Calculated properties

compound & space group & system & functional & remark & result \\
\hline
reaction of HF and H$_3$O⁺ with GeH(GeH$_3$)(OH)-GeH$_3$ in water breaking the Ge-Ge bond (cluster model of Ge) & - & 3 further explicit waters, etchant at 1 mol/L, its parts already together, associative path & ωB97M-V/SMD//B3LYP-D4 & this method missed its lab check & relative Gibbs energy of the pre-reactive complex (25 °C, separated reactants as zero) 7.4 kJ mol⁻¹; free energy of TS1 (Ge–F formation with H transfer) relative to the isolated reactants at 25 °C 7.9 kJ mol⁻¹; relative free energy ΔG of the adduct IM1 at 25 °C (separated reactants taken as zero) 3.7 kJ mol⁻¹; Gibbs free energy ΔG at 25 °C of the second transition state, in which the Ge–Ge bond breaks, referenced to infinitely separated reactants 139.3 kJ mol⁻¹; Gibbs free energy of the second intermediate (bond cleaved, new group on the central atom) relative to the separated reactants at 25 °C 139.0 kJ mol⁻¹; Gibbs free energy of the product complex relative to the separated reactants at 25 °C -10.0 kJ mol⁻¹ \\
I/Rh(100) with 13.9 I atoms nm⁻² adsorbed on the originally clean surface & - & 1.15 nm² cell & r2SCAN+rVV10 & a rebuilt layer, which a real surface needn't reach; its electronic state is in doubt; r2SCAN+rVV10's magnetism here may be an artefact & Q$_{Bader}$ (mean, before modification) of surface Rh that ends up bonded to 2 added I -0.04 e; mean net atomic charge (Bader) after modification, surface Rh with 2 added I neighbours 0.01 e; d$_{bb}$(Rh–Rh), mean over intact back bonds, before modification, surface Rh bonded to 2 added I 2.648 Å; d$_{bb}$(Rh–Rh), mean over intact back bonds, after modification, surface Rh bonded to 2 added I 2.667 Å \\
niobium trialuminide & I4/mmm, no. 139 & Ge diffusion via vacancies, on Al's site, paired with a vacancy of Al & r²SCAN & - & Bader charge on Ge at the saddle point -1.24 e; Ge magnetic moment at the saddle point 0 μB; V$_{rel}$ (saddle point) -2.2 Å3; minimum Ge-Al distance at the transition state 2.71 Å; minimum Ge-Nb distance at the transition state 2.80 Å \\
amorphous ZrO$_2$ on an amorphous Al$_2$O$_3$ substrate & - & O atom (bonded to 3 Zr at 2.00 to 2.58 Å; 2.4 Å from the defect's centre; 5.4 Å into the amorphous ZrO2 from the other interface) at interstitial H (charge -1; 5.2 Å into the amorphous ZrO2 from the interface) in a stack & r2SCAN ΔSCF on HSE06 geometries & atoms' shifts narrowly missed their lab check; one small model of the interface; includes a wider rearrangement of the stack & XPS binding-energy shift of O 1s from the same atom's defect-free value -0.18 eV \\
hydroxylated wurtzite ZnO(0001), with 5.6 bridging OH per nm² & - & ordered monolayer of the aminosilane C12H29NSi (O-H* + R-SiMe2(NMe2) → O-SiMe2R* + HNMe2, R = octyl), 2.22 molecules per nm², 2 per cell & rev-vdW-DF2 & this kind of calculation missed its lab check; the polar slab has an unscreened field; such changes were mostly too negative & work function change upon coating (vacuum level shift, no band bending) 0.66 eV \\
amorphous GaZnO_x (Ga/Zn = 2/1) & - & O atom (neighbours Ga at 1.82 Å (which has 4 O), Ga at 1.92 Å (5 O), Ga at 1.94 Å (4 O); 2.7 Å from the defect) at an O vacancy (charge 0; the missing O was bonded to 2 Ga and 1 Zn; nearest metals Zn at 1.5 Å, Ga at 1.6 Å, Ga at 1.8 Å, Ga at 3.1 Å and Ga at 3.3 Å) & LAK ΔSCF on r2SCAN geometries & not checked against measurements; a learned potential made the glass & XPS chemical shift ΔE$_b$ of the O 1s level relative to its mean in the defect-free film -0.06 eV \\
H/Si(100)-(2×1) (1 ML, one H per dimer atom) & - & surface Si atom (bonded to H and 2 Si; level with the adsorbate-free surface's top heavy atom) beside adsorbed atomic F, coverage 0.85 per nm² & r2SCAN+rVV10 & a bond of the surface opens & d_Si-H 1.49 Å; shortest Si–Si bond 2.31 Å; longest Si-Si bond distance 2.32 Å \\
a-InGaZnO$_4$ at a low density of 5.53 g/cm³ & - & O atom (bonded to 2 Ga and 1 Zn; to 1 In, 2 Ga and 1 Zn without the defect; 3.20 Å from the defect) at an O vacancy with one H 2.6 Å away (charge -1; as H on metal; the missing O was bonded to 2 In and 1 Zn; the metals nearest to the vacant site are In at 1.5 Å, In at 1.9 Å, Zn at 3.3 Å, Zn at 3.4 Å and Zn at 3.5 Å) & r²SCAN & such values missed their lab check; a learned potential made the glass; the structure isn't a minimum in HSE06; metals trap two of the electrons, and in HSE06 such forms are almost never as stable as charge +1 & ¹⁷O quadrupole coupling C_Q (eQV_zz/h) 3.60 MHz; asymmetry parameter of the nuclear quadrupole interaction 0.51 \\